Computed values

Compound & Space group & System & Method & Remark & Result \\
\hline
Li3YAs2 & C2/m & - & HSE06 hybrid DFT & - & V/N 17.3 Å³/atom \\
CrMoW$_{2}$ & Fm$\bar{3}$m & - & PET-OMAD-S (machine-learned potential) & without LO-TO splitting & highest phonon wavenumber at q = 0 (without LO–TO splitting) 259 cm^-1 \\
KGaO2 & I-42d & - & PET-OMAD-S (machine-learned potential) & - & isotropic shear modulus μ (Hill approximation) 26.94 GPa; VRH-averaged elastic modulus E 70.87 GPa; single-crystal elastic constant C11 143.3 GPa; single-crystal elastic constant C12 41.04 GPa; single-crystal elastic constant C13 52.15 GPa; single-crystal elastic constant C33 58.33 GPa \\
W$_{5}$TaTi$_{2}$ & C2/m & (001)-plane biaxial strain: +4.5% & r2SCAN+SOC & - & electronic density of states near the Fermi level (within about 0.2 eV) 0.794 states/eV per atom; E$_{strained}$ − E$_{unstrained}$ 59.57 meV per atom; avg. in-plane stress (+ = tension) 13.49 GPa \\
ordered Sc$_{0.375}$In$_{0.375}$Ga$_{0.25}$N & P2/m & (010)-plane biaxial strain: -1.2% & r2SCAN meta-GGA & without LO-TO splitting & highest phonon wavenumber at q = 0 (without LO–TO splitting) 663 cm^-1 \\
Al$_{3}$Ga$_{2}$InAs$_{6}$ & P3m1 & - & vdW-DF3-opt2 & - & V/N 24.1 Å³/atom \\
Pt$_{4}$Ru$_{2}$Sc$_{3}$Zr$_{3}$ & I4/mmm & - & DFT (PBEsol) & - & V/N 17.3 Å³/atom \\
K4AuI2Cl & P2/m & - & MACE-MPA-0+D3(BJ) (machine-learned potential) & - & isotropic shear modulus μ (Hill approximation) 6.83 GPa; VRH-averaged elastic modulus E 17.94 GPa; Poisson's ratio ν$_{H}$ in the Hill approximation 0.313; longitudinal wave speed c$_{L}$ in a polycrystal 2.669 km/s; polycrystalline shear wave velocity 1.393 km/s; Debye temperature from elastic wave velocities 138.2 K \\
PtCsRbF$_{6}$ & P312 & - & SOGGA & - & V/N 22.0 Å³/atom \\
Al4PAsSb2 & Amm2 & on the lattice of Ga4PAsSb2 & r2SCANh & - & calculated bandgap energy 1.45 eV \\
GaIn$_{2}$N$_{3}$ & P$\bar{3}$m1 & with the lattice vectors of Sc$_{2}$GaN$_{3}$ & DFT-LDA & doubtful & harmonic mean of the directional hole effective masses 0.571 m₀ \\
Zn$_{2}$PdBa & R$\bar{3}$m & - & r2SCAN meta-GGA & - & electronic density of states near the Fermi level (within about 0.2 eV) 0.573 states/eV per atom; Fermi velocity averaged over the Fermi surface 5.096 10⁵ m/s \\
CoMnYGe$_{2}$ & F222 & - & PBEsol+SOC & - & calculated bandgap energy 0.00 eV \\
TiHf$_{2}$S$_{6}$ & P$\bar{3}$m1 & - & HSE06+D3 & - & a-axis lattice constant 3.548 Å; length of lattice vector c 17.88 Å; crystallographic density D$_{x}$ 5.088 g/cm³; nearest-neighbor distance averaged over all atoms 2.493 Å; minimum first-shell distance around Ti 2.446 Å; longest center-to-vertex distance in the Ti coordination polyhedron 2.446 Å \\
KY2NbO6 & C2/m & - & MACE-MPA-0 (machine-learned potential) & - & V/N 14.6 Å³/atom \\
ordered Al$_{0.75}$Ga$_{0.25}$N & P$\bar{4}$3m & - & r2SCAN meta-GGA & - & isotropic shear modulus μ (Hill approximation) 125.7 GPa; VRH-averaged elastic modulus E 313.9 GPa; highest zone-center phonon frequency of the computed cell 725.8 cm^-1; energy relative to the composition-weighted average of GaN and AlN in their F$\bar{4}$3m forms 0.169 meV per atom; Poisson's ratio ν$_{H}$ in the Hill approximation 0.248; calculated Vickers hardness (empirical relation) 18.98 GPa \\
ordered In$_{0.4}$Ga$_{0.2}$Al$_{0.4}$Sb & I$\bar{4}$m2 & - & r2SCAN meta-GGA & - & V/N 31.5 Å³/atom \\
Cu$_{3}$Ir & I4/mmm & - & SOGGA & - & E$_{form}$ 0.17 eV/atom \\
W2Ru3Ag3 & Amm2 & - & PET-OMAD-S (machine-learned potential) & - & isotropic shear modulus μ (Hill approximation) 85.56 GPa; VRH-averaged elastic modulus E 224.7 GPa; Poisson's ratio ν$_{H}$ in the Hill approximation 0.313; longitudinal wave speed c$_{L}$ in a polycrystal 4.777 km/s; polycrystalline shear wave velocity 2.493 km/s; Debye temperature from elastic wave velocities 336.8 K \\
AgNb$_{5}$ & Cmmm & with the lattice vectors of Nb$_{5}$Cu & HSE06 hybrid DFT & - & calculated bandgap energy 0.00 eV \\
cadmium thioindate & P$\bar{4}$2m & - & PET-OMat-S (machine-learned potential) & - & E$_{form}$ -0.60 eV/atom \\
ScYLa$_{2}$O$_{6}$ & P1 & - & M08-HX & - & calculated bandgap energy 7.96 eV \\
PtMn$_{2}$Ge & P4/mmm & - & HSE12 & - & minimum optical phonon frequency ω$_{min}$ at the Γ point (imaginary modes negative) 90.22 cm^-1 \\
Cs2P2SO5 & Imm2 & +2% biaxial strain in the (001) plane & HSE06+BSE & - & binding energy of the first direct exciton 2.490 eV; refractive index at 589 nm including excitonic effects 1.676 \\
CsRbInGaO4 & I-4 & at 3 GPa & HSE06 hybrid DFT & - & calculated bandgap energy 4.05 eV \\
VNbZr$_{2}$N$_{4}$ & Pmm2 & - & DFT (PBEsol) & - & electrical resistivity at 300 K 38.8 uOhm cm \\
CdBeSi$_{2}$P$_{4}$ & I$\bar{4}$ & - & PET-OMAD-S (machine-learned potential) & - & E$_{form}$ -0.27 eV/atom \\
Cu$_{2}$Mg$_{2}$Cd & I4/mmm & - & DFT (PBEsol) & - & E$_{form}$ 0.20 eV/atom \\
Pd$_{2}$CaP$_{4}$ & I4/mmm & - & PET-OMat-S (machine-learned potential) & - & E$_{form}$ -0.56 eV/atom \\
Al$_{2}$B$_{6}$N$_{5}$P$_{3}$ & P3m1 & -4.5% biaxial (0001) strain at constant perpendicular cell length & GFN1-xTB (tight binding) & - & E$_{strained}$ − E$_{unstrained}$ 58.13 meV per atom; avg. in-plane stress (+ = tension) -23.00 GPa \\
InB$_{4}$N$_{5}$ & Imm2 & at 3 GPa & HSE06 hybrid DFT & - & calculated lowest direct band-gap energy E$_{dir}$ 3.551 eV \\
AlBN$_{2}$ & Pmn2$_{1}$ & (001)-plane biaxial strain: -1.5% & r2SCAN meta-GGA & - & minimum optical phonon frequency ω$_{min}$ at the Γ point (imaginary modes negative) 285.6 cm^-1; isotropic average of the lattice thermal conductivity tensor at 300 K 85.82 W/(m K); isotropic average of the lattice thermal conductivity tensor at 300 K in the absence of isotopic disorder 88.00 W/(m K) \\